cadmium mercury zinc sulfide CdHg2ZnS4 (P3m1) | r2SCAN meta-GGA | mean electron effective mass: 0.09 electron masses
Mg5Zn2Se3Te4 (R3m) | GGA-PBEsol | mean electron effective mass: 0.14 electron masses
gallium scandium nitride GaSc3N4 (Imm2) | DFT-LDA | mean electron effective mass: 0.51 electron masses
Cs2RbVOF5 (I4mm) | GGA-PBEsol | mean electron effective mass: 3.68 electron masses
NaZn2AlSe4 (Aem2) | r2SCAN meta-GGA | mean electron effective mass: 0.18 electron masses
Ti2RuNiBi2 (I-42d), +1.6% biaxial strain in the (001) plane | r2SCAN meta-GGA | mean electron effective mass: 0.95 electron masses
sodium thorium antimonide Na2ThSb2 (P-3m1), [1-100]–[11-20] shear strain: +1.5% | r2SCAN+SOC (remark: doubtful) | mean electron effective mass: 0.67 electron masses
Ga3Al3Sb2PAs3 (Cm), +1.5% uniaxial strain along [100] | optB88-vdW | mean electron effective mass: 0.21 electron masses
Hf2SnSiO8 (P2/m) | optB88-vdW | mean electron effective mass: 0.45 electron masses
magnesium mercury zinc selenide MgHg2Zn3Se6 (Pmm2) | GGA-PBEsol | mean electron effective mass: 0.05 electron masses
barium cadmium titanium selenide BaCdTiSe4 (P2_1/m), +2% (100) biaxial strain, out-of-plane dimension fixed | r2SCAN meta-GGA (remark: doubtful) | mean electron effective mass: 1.71 electron masses
Rb2TeCl4I2 (I4/m) | HSE06 hybrid DFT | mean electron effective mass: 0.74 electron masses
barium calcium bismuth bromide BaCaBiBr (R-3m) | r2SCAN meta-GGA | mean electron effective mass: 0.67 electron masses
KAgO2 (Pmmm), -3% biaxial strain in the (001) plane, other dimensions held | GGA-PBEsol | mean electron effective mass: 0.67 electron masses
C6N6O3 (P2_1), +2.25% (001) biaxial strain, out-of-plane dimension fixed | rVV10 | mean electron effective mass: 2.69 electron masses
PbGe2Cl6 (C2/m), -1% uniaxial deformation along [100] | rev-vdW-DF2 | mean electron effective mass: 0.52 electron masses